DFT results

Formula & System & Theory & Remark & q_In (IAO, ground state) [e] \\
\hline
a-HfO2/a-In2O3 stack & In atom (bonded to 5 O at 2.03 to 2.28 Å; 4.2 Å from the defect's centre; 3.1 Å into the amorphous In2O3 from the interface) at an O vacancy with added N (charge +5; 0.4 Å into the amorphous In2O3 from the interface) in a stack & HSE & one small model of the interface; includes a wider rearrangement of the stack; an unsure alignment; atoms move off their sites; the passivant doesn't stay bonded at the defect; a lower structure may be missing & 1.22 \\